Calculated properties

| formula | space group | case | functional | remark | result |
|---|---|---|---|---|---|
| reaction C5F12(g) + e⁻ → CF3CF2CFCF2CF3⁻(g) + F(g) | - | parent molecule: perfluoropentane | r2SCAN-D4//ωB97X-D3(BJ) | not checked against measurements | thermochemical threshold E_th(0 K) 2.10 eV |
| Mn impurity at the Σ7 (321)[-111] symmetric tilt grain boundary of face-centered cubic Cu | - | solute on the Cu site 0.5 Å away from the interface plane, boundary area of 0.96 nm² per solute atom | r2SCAN | this method missed its lab check | impurity segregation energy with respect to the substitutional position in bulk Cu (negative = attractive) -0.16 eV |
| SO2Br → SOBr + O (gas phase) | - | - | PBE0-D3(BJ)//ωB97X-D3(BJ) | not checked against measurements | bond dissociation energy (BDE) at 0 K 3.71 eV |
| Al2Cu | I4/mcm | freestanding [110]-oriented nanowire, 0.49 nm in diameter,, longitudinal transport at 300 K, one 11-atom Al7Cu4 unit per period | r2SCAN | not checked against measurements; partly reconstructed from the ideal cut; very sensitive to the Fermi level | ballistic conductance at E − E_F = -0.2 eV 2.15 G₀; ballistic conductance at E − E_F = -0.1 eV 1.95 G₀; ballistic conductance at E − E_F = +0.1 eV 1.23 G₀; ballistic conductance at E − E_F = +0.2 eV 1.78 G₀ |